Computed values

| formula | case | theory | remark | C 1s core-level binding energy (CLBE, from the surface's pre-adsorption vacuum level, aligned to one measured peak) [eV] |
|---|---|---|---|---|
| α-cristobalite SiO₂(101) surface with 4.9 single silanol groups per nm² | C atom (in C2H6ClSi; bonded to 3 H and Si; one of 2 alike) of the adsorbed product of the step O-H* + SiMe3Cl → O-SiMe2Cl* + CH4, coverage 0.61 per nm² | HSE06 ΔSCF on r2SCAN+rVV10 geometries | its lab check passed, but had no case like this; the product may have lower forms | 290.06 |